| crystal | symmetry | system | theory | remark | result |
|---|---|---|---|---|---|
| SnTiS$_4$ | Imma | (110) facet, 7.5 Å thick | revTPSS | - | conduction band minimum below the vacuum level 5.4 eV |
| ordered Al$_{0.5}$Ga$_{0.5}$Sb | C222 | - | DFT (PBE) | - | mean atomic volume 24 Å³ per atom |
| AlAuSe$_2$ | Pmn2$_1$ | free-standing 2D crystal, 4-layer-thick film | DFT-LDA | - | conduction band minimum below the vacuum level 4.5 eV |
| ordered Zr$_{0.5}$Ti$_{0.5}$Si | Pmn2$_1$ | (100) facet, 5.6 Å thick | DFT (PBEsol) | - | surface energy σ 2.1 J/m2 |
| dhcp Al | P63/mmc | neutral Al vacancy (site 1 of 2), 36-atom cell, from the pure elements | DFT-LDA | doubtful | formation energy 0.7 eV |
| In$_2$HgSe$_4$ | C2 | - | DFT (r2SCAN) | - | orientationally averaged effective hole mass (harmonic average) 0.270 m₀ |
| ordered Hf$_{0.5}$Ti$_{0.5}$Si | Pmn2$_1$ | Zr substituting for Hf (ZrHf), dopant: Zr, 12.5% | DFT (r2SCAN) | - | D(E) averaged from about 0.4 eV below to about 0.4 eV above E$_F$ 0.321 states/eV per atom |
| SnSb$_2$Te$_4$ | R$\bar{3}$m | free-standing 2D crystal, 2-layer-thick film | DFT-LDA | - | ionization potential (IP) 4.8 eV |